Computed values

[r²SCAN+rVV10] IrSr2C (Immm) (remark: metallic, and in good metals electrons carry most of the heat): ratio of bulk modulus to shear modulus = 1.86, compressional wave velocity = 3.57 km s⁻¹, transverse sound velocity = 2.00 km s⁻¹, mean sound velocity vm = 2.22 km s⁻¹, Debye temperature (ΘD) = 215 K, minimum lattice thermal conductivity κ_min = 0.44 W/m·K
[r²SCAN] Sn3Ni2Y2 (Cmcm), 119Sn Mössbauer spectroscopy: mean IS (vs. CaSnO3 or SnO2) = 1.81 mm/s
[r²SCAN] IrRh2ScB (P4/mmm): average Bader charge of Sc = 1.72 e, average Bader charge of Rh = -0.46 e, average Bader charge of Ir = -0.82 e, average Bader charge of B = 0.03 e
[r²SCAN] Ga3AuY4 (Pmm2): CIE L* = 75, colour parameter a* = -1, CIELAB b* = 13, C* value in CIELAB color space = 13
[r²SCAN] PtMoTiZr (F-43m): volume-normalized absorption cross section of a small nanosphere in water (400–700 nm) = 9.0 μm²/μm³, volume-normalized absorption cross section of a small nanosphere in water (700–1350 nm) = 3.4 μm²/μm³
[r²SCAN] Sr2GaGe6 (C2/m): shortest Ge–Ge bond length = 2.46 Å, minimum Ga–Ge interatomic distance = 2.60 Å, minimum Sr–Ge interatomic distance = 3.25 Å
[r²SCAN] Y3Pd5 (Cmcm): bulk modulus K = 107 GPa
[r²SCAN] CuPt2Pd2 (Immm): DOS at the Fermi level = 1.24 per eV per atom
[r²SCAN+rVV10] SnCu2AgTe4 (I-42m): CIE L* = 56, colour parameter a* = 2, CIELAB b* = -8, C* value in CIELAB color space = 8
[r²SCAN+rVV10] C16H10ClNO2 (P-1): m*_DOS (electrons) = 8.4 m_0, Nc at 300 K = 6.2e+20 per cm³, energy separation to the next conduction band = 0.10 eV, valence-band hole effective mass = 18 m_0, density of states effective mass of holes = 8.3 m_0, Nv at 300 K = 6e+20 per cm³
[r²SCAN] GdRbP4O12 (P2_1/c): minimum P–O interatomic distance = 1.49 Å, minimum Gd–O interatomic distance = 2.32 Å, minimum Rb–O interatomic distance = 2.90 Å
[r²SCAN] CeAuCd (P-62m): plasma frequency = 3.41 eV, r.m.s. Fermi speed = 3.66 ×10⁵ m/s, product of resistivity and mean free path = 16.9 ×10⁻¹⁶ Ω m², smallest principal plasma frequency = 3.09 eV, maximum Drude plasma frequency = 3.99 eV, best-axis ρλ = 11.8 ×10⁻¹⁶ Ω m²
[HSE] TaPtNiO6 (P4_2nm): calculated band-gap energy = 0.00 eV
[r²SCAN shifted to the HSE06 gap] NbTaLi2O6 (R3): direct absorption edge (α = 1 μm⁻¹) = 5.18 eV, calculated onset–gap separation (E_onset − E_gap) = 0.06 eV, direct absorption edge (α = 10 μm⁻¹) = 5.45 eV, direct absorption coefficient at 589 nm = 0.00 per μm, theoretical maximum power conversion efficiency of a 0.5 μm thick solar cell from direct absorption = 0.0 %
[r²SCAN shifted to the HSE06 gap] BaTi2O5 (C2/m): 589 nm refractive index along an indicatrix axis inclined at 32° to a = 2.23, 589 nm refractive index for polarization 45° off the c-axis = 2.24, n (E ∥ b, λ = 589 nm) = 2.28
[r²SCAN] NaMgAlH6 (P42nm): minimum Al–H interatomic distance = 1.74 Å, minimum Mg–H interatomic distance = 1.94 Å, minimum Na–H interatomic distance = 2.08 Å
[r²SCAN] CuPdSrSi2 (I-4m2): ⟨V_Bader⟩(Sr) = 17.1 Å³, ⟨V_Bader⟩(Pd) = 20.5 Å³, ⟨V_Bader⟩(Cu) = 15.1 Å³, ⟨V_Bader⟩(Si) = 18.4 Å³
[r²SCAN] IrPt2Cu (R-3m): calculated band gap including spin-orbit coupling = 0.00 eV
[r²SCAN+rVV10] ordered In1.75Ga0.25Bi (C2/m): mean energy of the filled gallium 4p states measured from the Fermi level = -3.00 eV, n(Bi 6s) per atom summed over filled states = 1.7, mean energy of the filled bismuth 6s states measured from the Fermi level = -10.76 eV, n(Bi 6p) per atom summed over filled states = 3.2, mean energy of the filled bismuth 6p states measured from the Fermi level = -2.80 eV
[r²SCAN+rVV10] MnMgSe2 (Pna2_1): electric field gradient Vzz at Mg = 0.088 ×10²¹ V/m², electric field gradient asymmetry η at the magnesium nucleus = 0.52, size of the Mg NMR quadrupolar coupling CQ = 0.424 MHz, position of the highest-frequency peak in the magnesium NQR spectrum = 0.121 MHz, electric field gradient Vzz at Mn = -0.067 ×10²¹ V/m², electric field gradient asymmetry η at the manganese nucleus = 0.25
[r²SCAN] Ga2IrLa (P2_1/m): CIE L* = 79, colour parameter a* = -2, CIELAB b* = 6, C* value in CIELAB color space = 6
[r²SCAN+U] VTaO4 (P2_1/c): total magnetic moment per atom = 0.00 μ_B/atom
[r²SCAN] Hf2C (R-3m): absorptive part of the interband relative permittivity at 0.5 eV = 25, absorptive part of the interband relative permittivity at 0.75 eV = 27, absorptive part of the interband relative permittivity at 1 eV = 23, absorptive part of the interband relative permittivity at 1.25 eV = 22, absorptive part of the interband relative permittivity at 1.5 eV = 18, absorptive part of the interband relative permittivity at 2 eV = 16
[r²SCAN] Ru2NiSc3 (Cmmm): Sc-3d N(EF) per eV per Sc atom = 0.37, Ni-3d N(EF) per eV per Ni atom = 0.27, Ru-4d N(EF) per eV per Ru atom = 0.26